VRuTe₃ (No. 148); HSE (remark: doubtful); volume: 24 A^3/atom
Zr₄Nb₂Fe₃Zn₃ (No. 12); GGA-PBEsol; volume: 16 A^3/atom
CuAuB₂S₄ (No. 1); r²SCAN; volume: 17 A^3/atom
Zr2Ta3Ge4 (P21/c); PET-OMAD-S (machine-learned potential); volume: 17 A^3/atom
Ca₃Ag₃As₂Sb (No. 189); PET-OMat-S (machine-learned potential); volume: 23 A^3/atom
MoWNi₈ (No. 10); PET-OMat-S (machine-learned potential); volume: 12 A^3/atom
Rb4AlInGa4 (Imm2); GGA-PBEsol; volume: 31 A^3/atom
Cs2NaAs (P63/mmc); GGA-PBEsol (remark: doubtful: it relaxed to a cell whose proportions differ from the given one's by over 8%); volume: 39 A^3/atom
MgCd₃SeTe₃ (No. 8); PET-MAD-S 1.6+D3(BJ) (machine-learned potential); volume: 33 A^3/atom
Ba₂Ag₂Cu₂Se₃S (No. 8); r2SCAN+SOC; volume: 24 A^3/atom
cubic RbCdF₃; r2SCAN+D3(BJ); volume: 17 A^3/atom
Hf₂TaSi₂ (No. 127); r2SCAN+rVV10; volume: 17 A^3/atom
FeNi₄Al (No. 12); GGA-PBEsol; volume: 11 A^3/atom
GeTiO₄ (No. 47); HSE; volume: 10 A^3/atom
SiSTe (No. 14); PET-OMAD-S+D3(BJ) (machine-learned potential); volume: 26 A^3/atom
NbSnS₂Se₂ (No. 12); rev-vdW-DF2; volume: 23 A^3/atom